Simulation summary

Crystal, Space group, Method, Calculated E_gap [eV]
CsHfKO3, I4mm, HSE, 3.9
Na2(NO3)Br, Pnma, HSE, 4.4